Simulation summary

At the r2SCAN level, AsCoPd (space group F-43m, no. 216) shows a density of states within about 0.2 eV of the Fermi level of 0.798 states/eV per atom, a mean Fermi velocity of 3.104 10⁵ m/s and an energy relative to the P4/nmm structure of 228.2 meV/atom.
At the rSCAN level, Al5FeHf (space group P4/mmm, no. 123) (-3.6% biaxial strain in the (110) plane) (remark: doubtful: the average over energy may be far from the value at the Fermi level itself, and can even change the other way) shows a density of states within about 0.2 eV of the Fermi level of 0.346 states/eV per atom.
At the PBEsol level, Sc4AgNi2Mg (space group R-3m) shows a formation energy of -0.25 eV per atom.
According to CAM-B3LYP, CdHg5SSe5 (space group P3m1, no. 156) has a volume of 28.9 Å³ per atom.
According to LDA, Mg3Mn3Se2Te4 (space group P3m1, no. 156) has a largest spin moment on one atom of 4.682 μB.
At the MS1 level, Hf4RuAlC2 (space group P-6m2) shows a density of states within about 0.2 eV of the Fermi level of 0.517 states/eV per atom.
At the sX-LDA level, calcium orthostannate (Ca2SnO4) (space group Pnma, no. 62) shows a theoretical band gap of 3.82 eV. Experimentally, Ca2SnO4 (Pbam) has a band gap of 5.05 eV.
At the r2SCAN level, Cs2KCrF6 (space group Fm-3m) shows a bulk modulus of 41 GPa.
According to r2SCAN, B2IrPdSc (space group I-4m2, no. 119) has an elastic constant C33 of 375.2 GPa, an elastic constant C44 of 125.7 GPa, a Poisson's ratio (Hill average) of 0.263, a longitudinal speed of sound in a polycrystal of 6.356 km/s, a transverse speed of sound in a polycrystal of 3.602 km/s and an elastic Debye temperature of 517.5 K.
At the LDA level, monoclinic Nb12O29 (-0.8% biaxial strain in the (100) plane) shows a density of states within about 0.4 eV of the Fermi level of 0.171 states/eV per atom.
According to PBEsol, Al2SSe2 (space group I41md, no. 109) (at 2 GPa) has a median energy of the optical transitions of 5.935 eV.
At the RPA@r2SCAN level, AsB2Ga2N3 (space group P3m1, no. 156) shows a formation energy of -0.14 eV per atom.
According to HSE06, Cd3SSe5Zn3 (space group P3m1, no. 156) has a theoretical band gap of 1.67 eV.
According to HSE06, SmCr2Si2 (space group I4/mmm) has a largest spin moment on one atom of 4.962 μB.
According to MACE-MPA-0 (machine-learned potential), Cd4La3 (space group Immm, no. 71) has a bulk modulus of 35 GPa.
According to PET-MAD-S 1.6 (machine-learned potential), Nb2MoO8 (space group Cmm2) (-3.6% uniaxial strain along [010]) has an energy relative to the unstrained cell of 14.71 meV/atom and a uniaxial stress, positive in tension of -9.264 GPa.